First-principles data

[hybrid DFT (HSE06)] 12R-AlCs₂F₆Na(0001) slab, top layer a half-occupied layer of Na, then Cs, from the bulk band edges: ionization energy = 7.65 eV
[hybrid DFT (HSE06)] tetragonal Ca₃MgTe₄(001) slab (P4/mmm), top layer CaTe, then CaTe and CaTe, from the bulk band edges: ionization energy = 4.77 eV
[hybrid DFT (HSE06)] rhombohedral B₆Ba₇O₁₈Pd(101̄1) slab (R3̄), top layer Ba, then 2 O, from the bulk band edges: ionization energy = 4.88 eV
[DFT (r2SCAN)] orthorhombic Al₂F₂GeO₄(100) slab (Pnma), top layer 2 O, then O, from the bulk band edges: ionization energy = 9.62 eV
[hybrid DFT (HSE06)] CuAlSeS (Cc), (110) surface, ending in Cu over Se and Cu, from the bulk band edges: ionization energy = 5.90 eV
[hybrid DFT (HSE06)] orthorhombic LiSbSr(101) slab (Pnma), top layer Li, then Sb, from the bulk band edges: ionization energy = 3.80 eV
[DFT (r2SCAN)] monoclinic La₅NO₂S₄(201) slab (C2/m), top layer S, then N, from the bulk band edges: ionization energy = 4.74 eV
[hybrid DFT (HSE06)] tetragonal GeMg₂P₄Sn(101) slab (I4̄), top layer a half-occupied layer of P, then Mg, from the bulk band edges: ionization energy = 5.87 eV
[r2SCAN+rVV10] PuBr3-type Cl₃Dy(001) slab, top layer Cl, then DyCl, from the bulk band edges (remark: 4f levels left out): ionization energy = 8.11 eV
[DFT (r2SCAN)] orthorhombic AsGaO₄(001) slab (C222₁), top layer a half-occupied layer of Ga, then O, from the bulk band edges: ionization energy = 8.91 eV
[DFT (r2SCAN)] β-In₂S₃(001) slab, top layer 2 S, then 2 In, 2 S and In, from the bulk band edges: ionization energy = 6.32 eV
[hybrid DFT (HSE06)] perovskite F₃KNi(210) slab (Pm3̄m), top layer NiF₂, then KF, from the bulk band edges: ionization energy = 7.59 eV